We ran DFT (PBE) on W$_{2}$VGeSi$_{5}$ in Cm, No. 8 and found that its density of states within about 0.2 eV of the Fermi level is 0.325 states/eV per atom.
When titanium monocarbide in P6$_{3}$/mmc, No. 194 (-1% equibiaxial strain in (10$\bar{1}$0)) is calculated with DFT (PBEsol), the density of states within about 0.2 eV of the Fermi level is 0.123 states/eV per atom, the energy relative to the unstrained cell is 2.573 meV/atom and the mean in-plane stress, positive in tension is -3.470 GPa.
When TiMoN$_{2}$ in P6$_{3}$/mmc, No. 194 (-1% equibiaxial strain in (0001)) is calculated with r2SCAN meta-GGA, the density of states within about 0.2 eV of the Fermi level is 0.570 states/eV per atom.
When AlVAs2I2 in Cm is calculated with DFT-LDA, the density of states within about 0.2 eV of the Fermi level is 0.542 states/eV per atom and the largest spin moment on one atom is 0.000 μB.